Within DFT (r2SCAN), O at an interstitial site paired with Se at a substitutional site in Si (minimum-energy configuration at every charge state) is found to have a (+1/+2) CTL above the VBM of 0.25 eV, a linear pressure coefficient of ε(+2/+1) − E_VBM of -3 meV/GPa and a d[E_C − ε(+2/+1)]/dP of -15 meV/GPa.